Calculated properties

a-SiO2 surface, F surface density 4.1 nm⁻², ligand transfer F* + SOCl2 → Cl* + SOFCl, which hands Cl to a top Si atom (originally bonded to 3 O and 1 F), surface area of 1.45 nm² per cell
functional: rev-vdW-DF2//r2SCAN+rVV10
remark: r2SCAN+rVV10 missed its lab check on barriers; one patch of a glass that a learned potential made; the surface is metastable, as it has a lower form
E_a from the adsorbed state: 2.17 eV
energy of the transition state relative to the isolated reactants: 1.76 eV
reverse reaction barrier with the products still adsorbed: 1.46 eV
max_(i<j) (E_j − E_i) along the reaction path, including desorption: 2.17 eV